formula & system & theory & remark & result \\
\hline
near-interface hydrogen interstitial in SiO2/4H-SiC(11-20) & interface 1, site 6.8 Å inside 4H-SiC, bonding (1C, 1Si) at +1 and 4Si at -1 & HISS & one site in one model; a metastable level in HSE06; its depth differs with its charge; the same calculation in HSE06 missed its lab check & (0/-1) charge transition level above the VBM of 4H-SiC 1.53 eV \\
interstitial C near the interface of Al2O3 on 4H-SiC(0001) & 5.4 Å into the 4H-SiC from interface 2, the C face, (000-1), of 4H-SiC against Al2O3, bonded to 1 C + 2 Si at charge +2, bonded to 4 Si at charge -2 & DFT-HSE06 & one site in one model; this method missed its lab check & (+1/0) charge transition level above the VBM of 4H-SiC 1.58 eV; +1/0 ionization level below the CBM of 4H-SiC 1.56 eV; ε(+1/0) − E_VBM, a-Al2O3 4.14 eV; (+1/0) charge transition level below the CBM of amorphous Al2O3 1.30 eV \\